pristine (100)-oriented Si0.5Ge0.5 surface with p(2×2)-ordered asymmetric dimers, one impact of a neutral 50 eV Ar atom, incident at 75° from the normal, on a line that passes 1.98 Å from Ge at the top and 1.95 Å from Si 0.9 Å below the top, slab at 0 K, depths below the host's highest atom, negative above it; r²SCAN molecular dynamics (remark: one trajectory, not a mean); kinetic energy (KE) of the substrate atoms at a simulation time of 26.3 fs 0.49 eV; kinetic energy (KE) of the substrate atoms at a simulation time of 30.6 fs 0.58 eV; kinetic energy (KE) of the substrate atoms at a simulation time of 50.2 fs 0.69 eV; kinetic energy (KE) of the substrate atoms at a simulation time of 69.2 fs 0.93 eV; kinetic energy (KE) of the substrate atoms at a simulation time of 94.7 fs 0.67 eV; kinetic energy (KE) of the substrate atoms at a simulation time of 116 fs 0.62 eV
interstitial Cu in amorphous Y2O3, q = -1, midgap Fermi level, mean over the most stable site in each supercell; DD-PBE0 on r²SCAN geometries (remark: not checked against measurements; a learned potential made the glass; charge or spin leaves the guest in some cells; the glass settled further in some cells); formation energy with μ_Cu set to the energy of an isolated Cu atom -0.26 eV
bare (111) face of copper, 1,3-dimethylimidazol-2-ylidene adsorbed, 0.88 nm² of surface per supercell; optB88-vdW//r²SCAN+rVV10 (remark: not checked against measurements); adsorption energy for molecular (undissociated) adsorption, negative if favourable -1.54 eV
gaseous Pd(allyl)2, name: bis(allyl)palladium; PBE0-D3(BJ)//ωB97X-D3(BJ) (remark: not checked against measurements); vertical IP 7.61 eV; adiabatic ionisation potential (AIP) 7.29 eV
zinc-blende indium phosphide (F-43m, cubic), O substituting for P, defects of charge +1, ignoring scattering from mobile carriers; HSE06 (partly with r²SCAN force constants) + T-matrix and Boltzmann transport (remark: the same calculation in r2SCAN missed its lab check on dopants that give free carriers; the defect's scattering is probably a little low; the change in the bonds probably reaches beyond the atoms calculated); phononic thermal conductivity at 300 K with 1 × 10¹⁷ defects per cubic centimeter 71.7 W m-1 K-1; κph (T = 300 K, n_def = 1 × 10¹⁸ cm⁻³) 71.1 W m-1 K-1; lattice thermal conductivity at 300 K for a defect concentration of 1 × 10¹⁹ cm⁻³ 66.6 W m-1 K-1; lattice thermal conductivity κL (300 K, 1e20 defects/cm³) 45.7 W m-1 K-1; 300 K lattice thermal conductivity at a defect density of 1E21 cm-3 21.0 W m-1 K-1
single Ga atom on freestanding 1H-TaS2 monolayer with one S vacancy in the top S layer, binding site reached from above, in-plane periodic sheet, 47 atoms per cell excluding the adatom; rev-vdW-DF2; work function on the adatom side of the sheet 5.36 eV
perovskite BaTiO3 with 7 Ca for Ba in 8 formula units, one quasi-random cell, stress-free, space group Pm, pseudocubic axes a ≤ b ≤ c, single domain at 0 K and fixed strain; LDA (remark: the same calculation in r2SCAN+rVV10 missed its lab check; seems to include a switch that may be irreversible; the cell is polar, so this may be a frozen ferroelectric's response); dielectric constant along a between fields of ±1 MV/cm 289; induced polarization along the a axis at E = 1 MV/cm 25.53 μC cm⁻²; volumetric energy density on charging to 1 MV cm⁻¹ along a 8.69 J/cm³
Al(N(CH3)3) adspecies on the (110) surface of Al/Ni-terminated NiAl; RPBE//rev-vdW-DF2 (remark: the same calculation in rev-vdW-DF2 missed its lab check); formation energy relative to Al(s), CH4(g), NH3(g) and H2(g) 2.71 eV
cleavage of the BH2–OH bond in gas-phase BH2(OH); CCSD(T)//ωB97X-D3(BJ) (remark: not checked against measurements); bond dissociation energy at 0 K 6.47 eV
antipolar orthorhombic (Pbca) ZrO2 with Bi on 12.5% of the cation sites and compensating vacancies on 3.12% of the O sites, stress-free, one quasi-random Zr28Bi4O62 cell; r²SCAN+rVV10; Bi effective coordination number 5.9; average length of bonds to Bi 2.307 Å; Zr effective coordination number 6.6; average length of bonds to Zr 2.145 Å; O effective coordination number 3.3; average length of bonds to O 2.155 Å
monoclinic hafnia, interstitial Pd atom, at the energy minimum of the migration path; HSE06 (remark: not checked against measurements); relaxation volume ΔV_rel of the 0 charge state 9.1 Å3
zinc-blende ZnS(110), with one H2S for each top Zn, a third of them split into SH and H, Mo atom (in ClMoO2; bonded to 2 O and Cl, and to S of the surface) of the adsorbed product of the step S-H* + MoO2Cl2 → S-MoO2Cl* + HCl, adsorbed at a surface density of 0.82 × 10¹⁴ per cm²; r²SCAN+rVV10 (remark: the surface is metastable, as it has a lower form; the product may have lower forms); min. Mo-O bond distance 1.68 Å; longest Mo–O bond length 1.71 Å; r(Mo-Cl) 2.27 Å; adsorbate–surface Mo–S bond length 2.25 Å; Δz above the uppermost heavy atom of the adsorbate-free surface 1.5 Å